Simulation summary

ZnMgO2 (P3m1) was studied in DFT (LDA) (remark: doubtful: it includes the strain energy of another functional's geometry), where its energy relative to the Cm order with 56% unlike pairs equals 0.451 meV/atom.